Computed values

| compound | symmetry | system | theory | remark | result |
|---|---|---|---|---|---|
| aqueous [Ag(C2O4)(H2O)2]⁻ ion | - | roughly tetrahedral, singlet, ligand bound by 2 carboxyl O; ligand, in any protonation state: oxalate | B3LYP-D4/C-PCM with no outer waters | - | highest harmonic wavenumber 3844 cm-1 |
| reaction Mo(N(CH3)2)2* → Mo(N(CH3)2)* + N(CH3)2* on Si-terminated hexagonal MoSi2(10-11) | - | - | RPBE//rev-vdW-DF2 | only an estimate, as no saddle converged | activation barrier from the adsorbed reactant 0.22 eV |
| gas-phase reaction NbCl5(thf) → NbCl5 + THF | - | thf: tetrahydrofuran | a collision-limit estimate on ωB97M(2)//PBE0-D3(BJ) | not checked against measurements | log10 of an upper bound on the high-pressure rate constant in s⁻¹ (200 °C) 7.8; log10 of an upper bound on the high-pressure rate constant in s⁻¹ (300 °C) 9.7; log10 of an upper bound on the high-pressure rate constant in s⁻¹ (400 °C) 11.0 |
| zinc(II) oxide | - | Zr replacing Zn, charge-state-specific ground-state geometry | r²SCAN | not checked against measurements | lowest principal value of the elastic dipole (positive if it expands the crystal) (charge +2, Fermi level at the valence band top) 9.0 eV; middle principal value of the elastic dipole (positive if it expands the crystal) (charge +2, Fermi level at the valence band top) 14.2 eV; highest principal value of the elastic dipole (positive if it expands the crystal) (charge +2, Fermi level at the valence band top) 14.2 eV |
| c-Si (Fd-3m) at a substitutional Ga doping level of 2.3×10²⁰ cm⁻³ (atomic fraction 0.463%) | - | periodic charge-neutral doping, pristine r2SCAN lattice constants, SOC not included | r²SCAN | not checked against measurements | Fermi level below the valence band edge (undoped host with as many holes in jellium) 0.118 eV |
| Mo-Pt compound MoPt2 | Immm | r²SCAN geometry, a < b < c setting | r2SCAN + Boltzmann transport with a constant mean free path | not checked against measurements; the lattice has imaginary phonons at 295 K in one or more functionals | transverse orbital magnetoresistance Δρ/ρ (averaged over three axes, with field times mean free path at 100 T nm) 0.81 %; transverse orbital magnetoresistance Δρ/ρ (averaged over three axes, with field times mean free path at 1000 T nm) 26 %; longitudinal orbital magnetoresistance Δρ/ρ (averaged over three axes, with field times mean free path at 100 T nm) 0.39 %; longitudinal orbital magnetoresistance Δρ/ρ (averaged over three axes, with field times mean free path at 1000 T nm) 14 % |
| amorphous In-Zn mixed oxide with a molar In-to-Zn ratio of 5:1 | - | O atom (neighbours Zn at 1.98 Å (which has 4 O), In at 2.09 Å (5 O), In at 2.30 Å (6 O), In at 2.31 Å (5 O); 2.71 Å from the defect) at interstitial H (charge -1; as H on metal; nearest metals In at 1.8 Å, In at 2.6 Å, In at 2.7 Å, In at 3.0 Å and In at 3.1 Å) | r²SCAN | such values missed their lab check; a learned potential made the glass; usually not the lowest form at this charge | quadrupole coupling C_Q of ¹⁷O 3.31 MHz; field-gradient asymmetry η 0.22 |
| InGaZnO4 in the amorphous phase | - | O atom (neighbours Ga at 1.98 Å (which has 5 O), In at 2.08 Å (4 O), In at 2.16 Å (6 O), In at 2.32 Å (7 O); 4.0 Å from the defect) at an O vacancy (charge +2; the missing O was bonded to 1 In, 2 Ga and 1 Zn; nearest metals Ga at 2.2 Å, Ga at 2.2 Å, In at 2.3 Å, Zn at 2.7 Å and In at 3.3 Å) | r²SCAN | not checked against measurements; a learned potential made the glass; without the cell's charged background, about 0.2 eV higher per unit of positive charge; with the core hole its sign may differ | initial-state O 1s binding-energy shift (relative to its element's mean in the defect-free film) -0.02 eV; initial-state O 1s binding-energy shift (relative to the same atom without the defect) 0.55 eV |
| the reaction HCHO* → HCO* + H* on Ni-terminated δ-Ni2Si(100) (axes b < a < c) | - | - | optB88-vdW//rev-vdW-DF2 | not checked against measurements | reaction energy (each species adsorbed separately) -0.01 eV |
| α-cristobalite SiO2(101) slab terminated with chlorine at 4.9 atoms/nm² | - | HfCl4 adsorbed, A = 1.63 nm² per cell | HSE06-D3(BJ)//r2SCAN+rVV10 | not checked against measurements | molecular adsorption energy (negative if bound) -0.50 eV |
| amorphous In-Ga-Zn oxide (In:Ga:Zn = 4:2:3) | - | O atom (bonded to 2 In and 1 Ga; 3.00 Å from the defect) at an O vacancy (charge 0; the missing O was bonded to 1 In and 2 Ga; nearest metals Ga at 1.5 Å, In at 1.7 Å, Ga at 2.9 Å, In at 3.0 Å and Zn at 3.2 Å) | r²SCAN | not checked against measurements; a learned potential made the glass; with the core hole its sign may differ | initial-state O 1s binding-energy shift (relative to its element's mean in the defect-free film) -0.18 eV; initial-state O 1s binding-energy shift (relative to the same atom without the defect) -0.23 eV |
| bare NiSi (010) substrate (Pnma axes, b < a, c) | - | C atom (in C10H10Ru; bonded to H, 2 C and Ru; one of 8 alike) of reacted RuCp2 (rearranged), coverage = 0.89/nm2 | r2SCAN ΔSCF on r2SCAN+rVV10 geometries | not checked against measurements; the thin slab distorts; the surface is metastable, as it has a lower form; other products may be lower | core-level C 1s binding-energy shift (relative to C bonded to H, 2 C and Ru in gaseous RuCp2, after adding the adsorbate-free surface's work function) 0.05 eV; initial-state part of the C 1s shift (relative to C bonded to H, 2 C and Ru in gaseous RuCp2, after adding the adsorbate-free surface's work function) 2.06 eV; final-state (screening) part of the C 1s shift (relative to C bonded to H, 2 C and Ru in gaseous RuCp2, after adding the adsorbate-free surface's work function) -2.01 eV |